Relaxed structures from a DFT study of SiH3 adsorbed on Si-terminated PtSi(011) (axes b < a < c) precovered with 3.8 CH3 per nm²

They can include metastable forms and reference structures, such as a clean host or a free molecule. Learned potentials proposed many of the starting structures, and made any amorphous part.

A slab (C6H21Pt48Si49), relaxed in rev-vdW-DF2 with the first 48 atoms held:
124
Lattice="13.2958 0 0 -5.9615 11.8844 0 0 0 25" pbc="T T F"
Si 6.135 1.099 6
Si 12.101 1.52 6
Si 1.321 4.07 6
Si 7.286 4.491 6
Si -3.494 7.041 6
Si 2.472 7.462 6
Si 4.988 10.012 6
Si -2.342 10.433 6
Pt 3.877 0.831 6.859
Pt 8.06 2.352 6.859
Pt -0.938 3.802 6.859
Pt 3.245 5.323 6.859
Pt 7.544 6.773 6.859
Pt -1.569 8.294 6.859
Pt 2.729 9.744 6.859
Pt 6.912 11.265 6.859
Pt 10.164 0.376 7.21
Pt 1.167 1.826 7.21
Pt 5.35 3.347 7.21
Pt 9.648 4.797 7.21
Pt 0.535 6.318 7.21
Pt 4.834 7.768 7.21
Pt -4.279 9.289 7.21
Pt 0.019 10.739 7.21
Si 7.906 0.108 8.069
Si 10.422 2.658 8.069
Si 3.091 3.079 8.069
Si 5.607 5.629 8.069
Si -1.723 6.051 8.069
Si 0.793 8.601 8.069
Si 6.758 9.022 8.069
Si -4.021 11.572 8.069
Si 4.608 0.151 9.099
Si 7.124 2.701 9.099
Si -0.206 3.122 9.099
Si 2.31 5.672 9.099
Si 8.275 6.093 9.099
Si -2.505 8.643 9.099
Si 3.461 9.065 9.099
Si 5.977 11.615 9.099
Pt 0.567 0.984 9.958
Pt 4.866 2.433 9.958
Pt 9.049 3.955 9.958
Pt 0.051 5.405 9.958
Pt 4.234 6.926 9.958
Pt 8.533 8.376 9.958
Pt -0.58 9.897 9.958
Pt 3.719 11.347 9.958
Pt 6.94 0.47 10.261
Pt 11.187 1.956 10.265
Pt 2.122 3.443 10.265
Pt 6.359 4.934 10.255
Pt -2.687 6.416 10.267
Pt 1.555 7.899 10.266
Pt 5.793 9.387 10.269
Pt -3.261 10.872 10.275
Si 2.849 1.299 11.093
Si 8.946 1.639 11.07
Si -1.961 4.268 11.081
Si 4.117 4.615 11.116
Si 6.495 7.24 11.095
Si -0.687 7.586 11.081
Si 1.705 10.209 11.075
Si 7.793 10.554 11.084
Si -0.437 1.188 12.294
Si 5.508 1.607 12.283
Si 8.067 4.15 12.288
Si 0.71 4.593 12.3
Si 3.234 7.131 12.289
Si 9.183 7.565 12.297
Si -1.595 10.101 12.302
Si 4.367 10.527 12.301
Pt 5.727 3.917 13.003
Pt 0.879 6.9 13.048
Pt 0.392 11.294 13.045
Pt 10.511 0.951 13.06
Pt 7.829 1.854 13.143
Pt 1.539 2.394 13.062
Pt 10.03 5.358 13.064
Pt 5.207 8.334 13.098
Pt -3.938 9.87 13.079
Pt 3.559 0.394 13.18
Pt -1.249 3.368 13.16
Pt 3.013 4.859 13.222
Pt 7.234 6.329 13.151
Pt -1.803 7.809 13.163
Pt 2.418 9.307 13.15
Pt 6.676 10.786 13.165
Si 1.288 0.153 14.142
Si 3.815 2.705 14.11
Si 9.774 3.108 14.126
Si -1.004 5.663 14.132
Si 4.96 6.07 14.146
Si 7.469 8.636 14.131
Si 0.147 9.063 14.129
Si 2.652 11.601 14.128
C 0.856 0.424 15.958
H -0.145 0.876 16.03
C 9.341 3.321 15.952
H 8.284 3.617 16.049
C -0.62 5.412 15.966
C 7.792 8.303 15.96
C -0.233 9.29 15.966
C 2.967 11.379 15.981
H 0.462 5.255 16.09
H 8.695 7.685 16.07
H -1.315 9.431 16.111
H 4.033 11.542 16.196
H 5.777 1.515 16.319
Si 4.612 2.453 16.304
H 2.698 10.364 16.307
H 1.586 1.105 16.419
H 9.963 4.105 16.408
H -1.146 4.533 16.364
H 6.935 7.763 16.392
H 0.288 10.176 16.356
H 9.496 2.377 16.496
H -0.921 6.3 16.541
H 0.093 8.405 16.533
H 7.938 9.244 16.509
H -5.103 11.359 16.512
H 8.33 0.222 16.551
H 5.053 3.788 16.818
H 3.568 1.913 17.233

A slab (C6H21Pt48Si49), relaxed in rev-vdW-DF2 with the first 48 atoms held:
124
Lattice="13.2958 0 0 -5.9615 11.8844 0 0 0 25" pbc="T T F"
Si 6.135 1.099 6
Si 12.101 1.52 6
Si 1.321 4.07 6
Si 7.286 4.491 6
Si -3.494 7.041 6
Si 2.472 7.462 6
Si 4.988 10.012 6
Si -2.342 10.433 6
Pt 3.877 0.831 6.859
Pt 8.06 2.352 6.859
Pt -0.938 3.802 6.859
Pt 3.245 5.323 6.859
Pt 7.544 6.773 6.859
Pt -1.569 8.294 6.859
Pt 2.729 9.744 6.859
Pt 6.912 11.265 6.859
Pt 10.164 0.376 7.21
Pt 1.167 1.826 7.21
Pt 5.35 3.347 7.21
Pt 9.648 4.797 7.21
Pt 0.535 6.318 7.21
Pt 4.834 7.768 7.21
Pt -4.279 9.289 7.21
Pt 0.019 10.739 7.21
Si 7.906 0.108 8.069
Si 10.422 2.658 8.069
Si 3.091 3.079 8.069
Si 5.607 5.629 8.069
Si -1.723 6.051 8.069
Si 0.793 8.601 8.069
Si 6.758 9.022 8.069
Si -4.021 11.572 8.069
Si 4.608 0.151 9.099
Si 7.124 2.701 9.099
Si -0.206 3.122 9.099
Si 2.31 5.672 9.099
Si 8.275 6.093 9.099
Si -2.505 8.643 9.099
Si 3.461 9.065 9.099
Si 5.977 11.615 9.099
Pt 0.567 0.984 9.958
Pt 4.866 2.433 9.958
Pt 9.049 3.955 9.958
Pt 0.051 5.405 9.958
Pt 4.234 6.926 9.958
Pt 8.533 8.376 9.958
Pt -0.58 9.897 9.958
Pt 3.719 11.347 9.958
Pt 6.935 0.476 10.264
Pt 11.18 1.96 10.262
Pt 2.125 3.444 10.276
Pt 6.366 4.927 10.266
Pt -2.693 6.418 10.266
Pt 1.549 7.9 10.266
Pt 5.799 9.383 10.255
Pt -3.262 10.871 10.268
Si 2.846 1.297 11.085
Si 8.933 1.647 11.079
Si -1.968 4.274 11.078
Si 4.125 4.615 11.088
Si 6.518 7.237 11.113
Si -0.693 7.586 11.076
Si 1.696 10.215 11.074
Si 7.801 10.537 11.098
Si -0.448 1.196 12.293
Si 5.497 1.629 12.296
Si 8.024 4.18 12.307
Si 0.689 4.591 12.299
Si 3.205 7.13 12.288
Si 9.166 7.574 12.285
Si -1.6 10.107 12.295
Si 4.333 10.55 12.292
Pt 10.491 0.969 13.049
Pt 10.011 5.365 13.048
Pt 5.175 8.346 13.013
Pt 1.531 2.398 13.077
Pt 5.684 3.94 13.068
Pt 0.864 6.899 13.059
Pt -3.932 9.871 13.098
Pt 0.38 11.307 13.058
Pt 3.559 0.404 13.167
Pt 7.807 1.881 13.158
Pt -1.266 3.373 13.154
Pt 3.003 4.847 13.173
Pt 7.232 6.358 13.215
Pt -1.816 7.818 13.15
Pt 2.389 9.313 13.152
Pt 6.646 10.779 13.151
Si 1.275 0.151 14.114
Si 3.793 2.701 14.142
Si 9.757 3.124 14.128
Si -1.025 5.672 14.128
Si 4.952 6.106 14.127
Si 7.453 8.642 14.15
Si 0.126 9.059 14.131
Si 2.639 11.619 14.126
H 5.202 1.988 16.05
C 4.193 2.417 15.963
C 9.416 3.313 15.981
C -0.654 5.409 15.96
C 4.611 6.391 15.961
C -0.23 9.257 15.982
C 3.027 11.356 15.954
H 0.176 4.694 16.069
H 3.571 6.716 16.106
H 3.865 10.649 16.053
H 9.216 4.369 16.216
H -0.415 10.316 16.213
Si 0.475 0.354 16.313
H 12.455 1.065 16.32
H 8.542 2.719 16.283
H 5.289 7.172 16.337
H -1.119 8.68 16.275
H 9.277 0.422 16.425
H 3.47 1.723 16.415
H -0.363 6.359 16.431
H 4.161 3.368 16.516
H -1.537 5.009 16.479
H 4.782 5.468 16.534
H 2.152 10.945 16.479
H 10.293 2.975 16.556
H 0.634 8.907 16.567
H 7.633 10.877 16.909
H 1.421 1.129 17.179

A slab (C6H21Pt48Si49), relaxed in rev-vdW-DF2 with the first 48 atoms held:
124
Lattice="13.2958 0 0 -5.9615 11.8844 0 0 0 25" pbc="T T F"
Si 6.135 1.099 6
Si 12.101 1.52 6
Si 1.321 4.07 6
Si 7.286 4.491 6
Si -3.494 7.041 6
Si 2.472 7.462 6
Si 4.988 10.012 6
Si -2.342 10.433 6
Pt 3.877 0.831 6.859
Pt 8.06 2.352 6.859
Pt -0.938 3.802 6.859
Pt 3.245 5.323 6.859
Pt 7.544 6.773 6.859
Pt -1.569 8.294 6.859
Pt 2.729 9.744 6.859
Pt 6.912 11.265 6.859
Pt 10.164 0.376 7.21
Pt 1.167 1.826 7.21
Pt 5.35 3.347 7.21
Pt 9.648 4.797 7.21
Pt 0.535 6.318 7.21
Pt 4.834 7.768 7.21
Pt -4.279 9.289 7.21
Pt 0.019 10.739 7.21
Si 7.906 0.108 8.069
Si 10.422 2.658 8.069
Si 3.091 3.079 8.069
Si 5.607 5.629 8.069
Si -1.723 6.051 8.069
Si 0.793 8.601 8.069
Si 6.758 9.022 8.069
Si -4.021 11.572 8.069
Si 4.608 0.151 9.099
Si 7.124 2.701 9.099
Si -0.206 3.122 9.099
Si 2.31 5.672 9.099
Si 8.275 6.093 9.099
Si -2.505 8.643 9.099
Si 3.461 9.065 9.099
Si 5.977 11.615 9.099
Pt 0.567 0.984 9.958
Pt 4.866 2.433 9.958
Pt 9.049 3.955 9.958
Pt 0.051 5.405 9.958
Pt 4.234 6.926 9.958
Pt 8.533 8.376 9.958
Pt -0.58 9.897 9.958
Pt 3.719 11.347 9.958
Pt 6.935 0.476 10.258
Pt 11.182 1.96 10.266
Pt 2.123 3.445 10.272
Pt 6.365 4.929 10.27
Pt -2.692 6.417 10.264
Pt 1.549 7.9 10.267
Pt 5.797 9.381 10.251
Pt -3.262 10.874 10.27
Si 2.846 1.3 11.092
Si 8.935 1.646 11.075
Si -1.968 4.274 11.08
Si 4.122 4.613 11.091
Si 6.519 7.237 11.116
Si -0.694 7.587 11.076
Si 1.696 10.215 11.073
Si 7.799 10.537 11.091
Si -0.451 1.201 12.295
Si 5.494 1.634 12.293
Si 8.024 4.183 12.303
Si 0.689 4.592 12.296
Si 3.203 7.127 12.288
Si 9.162 7.578 12.289
Si -1.603 10.108 12.3
Si 4.335 10.552 12.292
Pt 10.011 5.368 13.046
Pt 5.175 8.348 13.006
Pt 0.382 11.309 13.043
Pt 10.494 0.966 13.06
Pt 7.81 1.881 13.146
Pt 1.525 2.393 13.073
Pt 5.694 3.946 13.074
Pt 0.862 6.9 13.059
Pt -1.82 7.82 13.149
Pt -3.94 9.878 13.1
Pt 6.654 10.785 13.145
Pt 3.554 0.396 13.173
Pt -1.268 3.377 13.161
Pt 3.003 4.848 13.177
Pt 7.231 6.361 13.221
Pt 2.392 9.312 13.152
Si 1.276 0.154 14.132
Si 3.799 2.701 14.133
Si 9.752 3.125 14.126
Si -1.026 5.677 14.13
Si 4.949 6.109 14.132
Si 0.126 9.066 14.128
Si 2.634 11.618 14.123
Si 7.448 8.642 14.15
C 0.81 0.315 15.951
H -0.197 0.749 16.034
C 9.373 3.333 15.971
C -0.665 5.423 15.965
C 4.573 6.419 15.953
H 3.603 6.93 16.043
C -0.238 9.27 15.976
C 2.984 11.373 15.96
H 0.162 4.706 16.082
H 3.814 10.662 16.086
H 5.926 1.491 16.157
H 9.157 4.389 16.186
H -0.432 10.329 16.203
Si 4.592 2.152 16.282
H 8.498 2.734 16.264
H -1.125 8.688 16.266
H 9.228 0.444 16.426
H -0.373 6.375 16.432
H 5.358 7.057 16.384
H -5.151 11.205 16.424
H 1.524 0.966 16.476
H -1.553 5.031 16.48
H 4.53 5.471 16.508
H 2.095 10.976 16.472
H 10.242 3.015 16.568
H 0.626 8.928 16.567
H 3.674 1.213 17.001
H 4.75 3.37 17.139

A slab (C6H21Pt48Si49), relaxed in rev-vdW-DF2 with the first 48 atoms held:
124
Lattice="13.2958 0 0 -5.9615 11.8844 0 0 0 25" pbc="T T F"
Si 6.135 1.099 6
Si 12.101 1.52 6
Si 1.321 4.07 6
Si 7.286 4.491 6
Si -3.494 7.041 6
Si 2.472 7.462 6
Si 4.988 10.012 6
Si -2.342 10.433 6
Pt 3.877 0.831 6.859
Pt 8.06 2.352 6.859
Pt -0.938 3.802 6.859
Pt 3.245 5.323 6.859
Pt 7.544 6.773 6.859
Pt -1.569 8.294 6.859
Pt 2.729 9.744 6.859
Pt 6.912 11.265 6.859
Pt 10.164 0.376 7.21
Pt 1.167 1.826 7.21
Pt 5.35 3.347 7.21
Pt 9.648 4.797 7.21
Pt 0.535 6.318 7.21
Pt 4.834 7.768 7.21
Pt -4.279 9.289 7.21
Pt 0.019 10.739 7.21
Si 7.906 0.108 8.069
Si 10.422 2.658 8.069
Si 3.091 3.079 8.069
Si 5.607 5.629 8.069
Si -1.723 6.051 8.069
Si 0.793 8.601 8.069
Si 6.758 9.022 8.069
Si -4.021 11.572 8.069
Si 4.608 0.151 9.099
Si 7.124 2.701 9.099
Si -0.206 3.122 9.099
Si 2.31 5.672 9.099
Si 8.275 6.093 9.099
Si -2.505 8.643 9.099
Si 3.461 9.065 9.099
Si 5.977 11.615 9.099
Pt 0.567 0.984 9.958
Pt 4.866 2.433 9.958
Pt 9.049 3.955 9.958
Pt 0.051 5.405 9.958
Pt 4.234 6.926 9.958
Pt 8.533 8.376 9.958
Pt -0.58 9.897 9.958
Pt 3.719 11.347 9.958
Pt 6.938 0.475 10.265
Pt 11.18 1.959 10.267
Pt 2.123 3.446 10.271
Pt 6.368 4.927 10.266
Pt -2.692 6.416 10.263
Pt 1.549 7.899 10.264
Pt 5.797 9.383 10.256
Pt -3.263 10.873 10.265
Si 2.846 1.3 11.079
Si 8.935 1.646 11.083
Si -1.967 4.271 11.081
Si 4.125 4.615 11.083
Si 6.518 7.237 11.115
Si -0.694 7.585 11.078
Si 1.696 10.213 11.076
Si 7.799 10.537 11.096
Si -0.453 1.198 12.299
Si 5.499 1.632 12.296
Si 8.025 4.179 12.305
Si 0.687 4.589 12.299
Si 3.207 7.131 12.282
Si 9.162 7.577 12.288
Si -1.597 10.109 12.295
Si 4.337 10.551 12.293
Pt 10.012 5.367 13.044
Pt 5.176 8.348 13.016
Pt 10.494 0.966 13.065
Pt 1.53 2.389 13.068
Pt 5.686 3.939 13.065
Pt 0.868 6.893 13.053
Pt -3.936 9.879 13.092
Pt 0.383 11.317 13.056
Pt 3.556 0.403 13.157
Pt 7.811 1.882 13.161
Pt -1.266 3.376 13.165
Pt 3.002 4.844 13.164
Pt 7.229 6.356 13.218
Pt -1.824 7.817 13.15
Pt 2.393 9.315 13.155
Pt 6.656 10.785 13.156
Si 1.281 0.149 14.129
Si 3.79 2.702 14.135
Si 9.754 3.127 14.13
Si -1.025 5.682 14.13
Si 4.947 6.104 14.126
Si 7.455 8.639 14.15
Si 0.123 9.065 14.113
Si 2.637 11.617 14.132
C 0.905 0.297 15.971
C 4.141 2.461 15.981
C 9.368 3.356 15.968
C -0.682 5.461 15.974
C 4.573 6.366 15.956
C 3.018 11.333 15.959
H -0.036 0.848 16.119
H 8.845 4.313 16.113
H -0.044 4.579 16.136
H 3.592 6.849 16.068
H 3.82 10.585 16.051
H 4.3 1.398 16.214
H 8.725 2.547 16.341
H 5.046 3.018 16.265
H 9.316 0.381 16.435
H -0.162 6.344 16.373
H 5.346 7.013 16.399
Si -0.52 9.394 16.36
H -5.157 11.177 16.41
H 1.717 0.834 16.483
H -1.628 5.328 16.521
H 4.558 5.405 16.49
H 2.127 10.963 16.488
H 3.29 2.835 16.572
H 10.302 3.367 16.55
H -1.866 8.81 16.645
H -0.556 10.857 16.678
H 0.473 8.747 17.28
